## trigonal magnesium beryllium zinc selenide MgBeZnSe3 (space group P3m1, trigonal)
MACE-MPA-0 (machine-learned potential) results
wavenumber of the lowest-lying optical phonon at the Brillouin zone centre (negative if imaginary): 47.47 cm^-1